Simulation summary

| compound | space group | method | result |
|---|---|---|---|
| CoGa3 | Cmcm | r2SCAN+SOC | Co orbital moment for magnetization along the a axis 0.019 μ_B |
| Fe3Co | #67 | r2SCAN+SOC | Co orbital moment for magnetization along the c axis 0.075 μ_B |
| VMn2Pd6 | #69 | r2SCAN+SOC | V orbital moment for magnetization along the c axis 0.014 μ_B; Mn orbital moment for magnetization along the c axis 0.013 μ_B; V orbital moment for magnetization along the a axis 0.019 μ_B; Mn orbital moment for magnetization along the a axis 0.014 μ_B |
| Li2BaCoO4 | #121 | r2SCAN+SOC | Co orbital moment for magnetization along the c axis 0.038 μ_B; O orbital moment for magnetization along the c axis 0.002 μ_B; Co orbital moment for magnetization along the a axis 0.038 μ_B; O orbital moment for magnetization along the a axis 0.003 μ_B |